Simulation summary

lithium thallium titanium sulfide (Li3TlTiS4) (P-43m), Ti-on-Li antisite defect, at the allowed chemical potentials that minimize its formation energy by r²SCAN+rVV10 with HSE06 band edges -> defect formation energy of the +3 charge state for EF at the valence band edge -1.64 eV, defect formation energy of the +2 charge state for EF at the valence band edge -1.39 eV, defect formation energy of the +1 charge state for EF at the valence band edge -0.49 eV, defect formation energy of the 0 charge state for EF at the valence band edge 2.12 eV, defect formation energy of the -1 charge state for EF at the valence band edge 5.42 eV
(001) Ca10Si6F surface (I-42m), top layer a half layer of Si2F, then 2 Ca by DFT-r2SCAN -> E_vac − EF 3.5 eV
barium germanide (Ba2Ge) (Pnma), As replacing Ge, at the allowed chemical potentials that minimize its formation energy by r²SCAN with HSE06 band edges (remark: further charges may be stable) -> defect formation energy of the +1 charge state for EF at the valence band edge -0.20 eV, defect formation energy of the 0 charge state for EF at the valence band edge 0.11 eV
magnesium cadmium telluride (Mg2CdTe3) (Cc), In replacing Cd, at the allowed chemical potentials that minimize its formation energy by r²SCAN+rVV10 with HSE06 band edges -> defect formation energy of the +1 charge state for EF at the valence band edge -1.12 eV, defect formation energy of the -1 charge state for EF at the valence band edge 3.16 eV
CaFe2O4-type strontium yttrium oxide, Y vacancy, crystallographic site 4c, frac. coords. [0.08, 0.25, 0.39] by r²SCAN with HSE06 band edges (remark: further charges may be stable) -> (+/2-) defect level above the top of the valence band 0.86 eV, (+/2-) defect level below the bottom of the conduction band 4.45 eV, (2-/3-) defect level above the top of the valence band 1.90 eV, (2-/3-) defect level below the bottom of the conduction band 3.41 eV
Ag2PdSnF8 (P-1), (100) surface, ending in Ag over F, from the bulk band edges by DFT-HSE06 -> CBM depth below vacuum 4.8 eV
Y1.25Sc3.75Ge3 (P63/mcm), random alloy by DFT-r2SCAN -> E_form -0.9 eV/atom
(10-10) dimolybdenum carbide surface (P-31m), top layer Mo2C, then Mo2C by DFT-r2SCAN -> E_vac − EF 4.3 eV [observed: Mo2C (phase not stated): work function = 4.74 eV]
zirconium cobalt silicide (ZrCoSi) (Pnma), (100) slab, top layer a half layer of Zr, then Co by DFT-r2SCAN -> mean tensile surface stress (τ11 + τ22)/2 2.0 N/m
SrMgIn3 intermetallic (I-4m2), (001) slab, top layer a half layer of Sr, then In by DFT-r2SCAN -> E_vac − EF 3.0 eV
Sr3CuRhO6 (C2/c) by DFT-r2SCAN -> E_form -2.1 eV/atom
RuIn3 intermetallic (P42/mnm), one indium and one ruthenium atom with their lattice sites swapped, charge: 0 by DFT-r2SCAN -> close anti-site pair energy 3.97 eV